Calculated properties

| compound | symmetry | case | theory | ²⁷Al quadrupolar coupling constant [MHz] | electric field gradient asymmetry parameter | net unpaired spin inside the atomic Voronoi polyhedron [electrons] | s-orbital spin population in the atom's PAW sphere [electrons] | p-orbital spin population in the atom's PAW sphere [electrons] |
|---|---|---|---|---|---|---|---|---|
| wurtzite AlN | P63mc | B on Al's site next to a vacancy of N, charge +2, spin 1/2, about Cs symmetry, nucleus: Al with 4 N at 1.88 to 1.98 Å, 3.09 Å from the atom with the most spin | HSE | 4.50 | 0.53 | 0.006 | 0.001 | -0.001 |